Computed values

ordered CsCl0.75Br0.25 in No. 139 was studied in DFT-LDA, where its calculated widest gap near the Fermi level equals 4.280 eV and its calculated gap between filled and empty levels equals 4.280 eV. Within HSEsol, a sheet of In2S2Se in R-3m (1 layer) is found to have a mean electron effective mass of 0.23 m_e. Within DFT (PBEsol), a neutral vacancy on the nitrogen sublattice (site 1 of 3) in Ti8C3N5 in No. 2 (32-atom cell, chemical potentials of the pure elements) is found to have a formation energy of 2.91 eV. Within SCAN+rVV10, a (001)-oriented NbPt2Pd6 surface in No. 12 (5.9 Å thick) is found to have a density of states within about 0.2 eV of the Fermi level of 0.910 states/eV per atom.